A Ga atom (neighbours O at 1.85, 1.86, 1.86 and 1.89 Å; nearest metal Ga at 3.17 Å; 4.64 Å from the defect) at an O vacancy holding one H (charge 0; as H on metal; the missing O was bonded to 3 Ga; nearest metals Ga at 1.8 Å, Ga at 2.1 Å, Ga at 2.3 Å, Zn at 2.8 Å and Ga at 3.1 Å) in amorphous mixed oxide of indium, gallium and zinc in the atomic proportions 1:4:1 was studied in r²SCAN (remark: a learned potential made the glass; this form is never the stable one in HSE06), where its site-projected s spin magnetisation (PAW sphere) equals 0.007 electrons, its atomic p spin population (PAW sphere) equals 0.005 electrons and its d-projected spin population within the atomic PAW sphere equals 0.001 electrons.
Within r²SCAN, a Ga atom (neighbours O at 1.86, 1.86, 1.88, 2.09 and 2.14 Å; nearest metal Ga at 3.22 Å; 6.81 Å from the defect) at an O vacancy holding one H (charge 0; as H on metal; the missing O was bonded to 1 In and 2 Ga; nearest metals Ga at 1.7 Å, Ga at 1.7 Å, Zn at 2.9 Å, In at 3.4 Å and Zn at 3.5 Å) in melt-quenched amorphous InGaZnO₄ (quench rate 270 K/ps) (remark: a learned potential made the glass; this form is never the stable one in HSE06) is found to have a site-projected s spin magnetisation (PAW sphere) of 0.003 electrons, an atomic p spin population (PAW sphere) of 0.002 electrons and a d-projected spin population within the atomic PAW sphere of 0.001 electrons.
Within LAK on r2SCAN geometries, a Ga atom (neighbours O at 1.85, 1.85, 1.87, 2.02 and 2.35 Å; nearest metal Ga at 2.76 Å; 4.1 Å from the defect) at an O vacancy with one H 2.1 Å away (charge 0; as H on metal; the missing O was bonded to 3 Ga; the metals nearest to the vacant site are Ga at 1.7 Å, Ga at 2.2 Å, Ga at 2.4 Å, Ga at 3.2 Å and Ga at 3.4 Å) in amorphous InGaO_x (In/Ga = 1/5) (remark: a learned potential made the glass; this form is never the stable one in HSE06) is found to have a site-projected s spin magnetisation (PAW sphere) of 0.002 electrons, an atomic p spin population (PAW sphere) of 0.002 electrons and a d-projected spin population within the atomic PAW sphere of 0.000 electrons.
An O atom (neighbours Zn at 1.91 Å (which has 4 O), Zn at 1.96 Å (4 O), In at 2.03 Å (2 O); 3.4 Å from the defect) at an O vacancy holding one H (charge 0; as H on metal; the missing O was bonded to 1 In and 2 Zn; nearest metals Zn at 1.8 Å, Zn at 1.9 Å, In at 2.5 Å, Zn at 2.8 Å and In at 3.0 Å) in amorphous mixed oxide of indium, gallium and zinc in the atomic proportions 1:1:4 was studied in r²SCAN (remark: a learned potential made the glass; this form is never the stable one in HSE06), where its site-projected s spin magnetisation (PAW sphere) equals 0.005 electrons and its atomic p spin population (PAW sphere) equals 0.098 electrons.
Within HSE06 on r2SCAN geometries, a Ga atom (neighbours O at 1.83, 1.84 and 1.90 Å; nearest metal Ga at 3.17 Å; 1.62 Å from the defect) with the most spin in its sphere at an O vacancy (charge +1; the missing O was bonded to 1 In and 2 Ga; nearest metals Ga at 1.6 Å, In at 2.1 Å, Ga at 2.8 Å, In at 3.4 Å and Ga at 3.5 Å) in amorphous In-Ga oxide (In:Ga = 1:1) (remark: a learned potential made the glass) is found to have a site-projected s spin magnetisation (PAW sphere) of 0.074 electrons, an atomic p spin population (PAW sphere) of 0.090 electrons and a d-projected spin population within the atomic PAW sphere of 0.014 electrons.
Within r²SCAN, an H atom (neighbours In at 1.85 Å (which has 4 O); nearest O at 2.59 and 2.70 Å) at an O vacancy with one H 2.3 Å away (charge 0; as H on metal; the missing O was bonded to 3 In and 1 Zn; the metals nearest to the vacant site are In at 1.9 Å, In at 2.0 Å, In at 2.7 Å, Zn at 2.7 Å and In at 3.4 Å) in amorphous mixed oxide of indium, gallium and zinc in the atomic proportions 5:1:3 (remark: a learned potential made the glass; the structure isn't a minimum in HSE06; this form is never the stable one in HSE06) is found to have a site-projected s spin magnetisation (PAW sphere) of 0.025 electrons.
Within r²SCAN, a Zn atom (neighbours O at 1.95, 1.97, 2.00 and 2.12 Å; nearest metal Zn at 2.82 Å; 4.72 Å from the defect) at an O vacancy holding one H (charge 0; as H on metal; the missing O was bonded to 1 In, 2 Ga and 1 Zn; nearest metals Zn at 1.7 Å, Ga at 1.9 Å, Ga at 2.3 Å, In at 2.7 Å and Ga at 3.2 Å) in amorphous mixed oxide of indium, gallium and zinc in the atomic proportions 1:3:6 (remark: a learned potential made the glass; it may ionize in a larger cell; this form is never the stable one in HSE06) is found to have a site-projected s spin magnetisation (PAW sphere) of 0.008 electrons, an atomic p spin population (PAW sphere) of 0.011 electrons and a d-projected spin population within the atomic PAW sphere of 0.015 electrons.
A Zn atom (neighbours O at 1.91, 1.91 and 2.15 Å; nearest metal Ga at 2.78 Å; 1.67 Å from the defect) at an O vacancy holding one H (charge 0; as H on metal; the missing O was bonded to 1 In, 1 Ga and 1 Zn; nearest metals Zn at 1.7 Å, Ga at 1.8 Å, In at 2.3 Å, Zn at 3.4 Å and Zn at 3.5 Å) in amorphous In-Ga-Zn oxide (In:Ga:Zn = 5:1:6) was studied in r²SCAN (remark: a learned potential made the glass; it may ionize in a larger cell; this form is never the stable one in HSE06), where its site-projected s spin magnetisation (PAW sphere) equals 0.027 electrons, its atomic p spin population (PAW sphere) equals 0.041 electrons and its d-projected spin population within the atomic PAW sphere equals 0.018 electrons.
An O atom (neighbours Ga at 1.84 Å (which has 4 O), In at 2.10 Å (5 O), In at 2.12 Å (6 O); 3.93 Å from the defect) at an O vacancy holding one H (charge 0; as H on metal; the missing O was bonded to 1 In and 2 Ga; nearest metals Ga at 1.7 Å, Ga at 1.9 Å, Ga at 3.0 Å, Ga at 3.2 Å and In at 3.3 Å) in amorphous InGaO_x (In/Ga = 1/2) was studied in r²SCAN (remark: a learned potential made the glass; it may ionize in a larger cell; this form is never the stable one in HSE06), where its site-projected s spin magnetisation (PAW sphere) equals 0.006 electrons and its atomic p spin population (PAW sphere) equals 0.039 electrons.
A Ga atom (neighbours O at 1.94, 1.95, 1.99 and 2.01 Å; H at 1.65 Å; nearest metal Ga at 2.97 Å; 1.65 Å from the defect) at an O vacancy holding one H (charge 0; as H on metal; the missing O was bonded to 2 In and 1 Ga; nearest metals Ga at 1.8 Å, In at 2.4 Å, In at 2.5 Å, Ga at 3.1 Å and Zn at 3.2 Å) in amorphous mixed oxide of indium, gallium and zinc in the atomic proportions 3:1:2 was studied in LAK on r2SCAN geometries (remark: a learned potential made the glass; it may ionize in a larger cell; this form is never the stable one in HSE06), where its site-projected s spin magnetisation (PAW sphere) equals 0.013 electrons, its atomic p spin population (PAW sphere) equals 0.021 electrons and its d-projected spin population within the atomic PAW sphere equals 0.004 electrons.
Within HSE06 on r2SCAN geometries, a Zn atom (neighbours O at 1.89, 2.00, 2.00 and 2.11 Å; nearest metal Ga at 3.11 Å; 5.13 Å from the defect) at an O vacancy holding one H (charge 0; as H on metal; the missing O was bonded to 3 Ga; nearest metals Ga at 2.2 Å, Ga at 2.3 Å, Ga at 2.4 Å, Ga at 2.7 Å and Zn at 3.0 Å) in amorphous GaZnO_x (Ga/Zn = 2/1) (remark: a learned potential made the glass; this form is never the stable one in HSE06) is found to have a site-projected s spin magnetisation (PAW sphere) of 0.003 electrons, an atomic p spin population (PAW sphere) of 0.002 electrons and a d-projected spin population within the atomic PAW sphere of 0.001 electrons.
Within LAK on r2SCAN geometries, an H atom (neighbours In at 2.07 Å (which has 5 O), In at 2.15 Å (5 O), In at 2.25 Å (4 O); nearest O at 2.60 and 2.69 Å) at an O vacancy with one H 2.5 Å away (charge 0; as H on metal; the missing O was bonded to 3 In and 1 Zn; the metals nearest to the vacant site are In at 2.0 Å, In at 2.4 Å, In at 2.5 Å, In at 2.5 Å and Zn at 3.7 Å) in amorphous In-Zn oxide (In:Zn = 5:1) (remark: a learned potential made the glass; it may ionize in a larger cell; this form is never the stable one in HSE06) is found to have a site-projected s spin magnetisation (PAW sphere) of 0.019 electrons.